Computed values

compound; symmetry; method; V/N [Å^3/atom]
YSc₂Se₃Cl₃; Pmmn; r²SCAN+rVV10; 26.0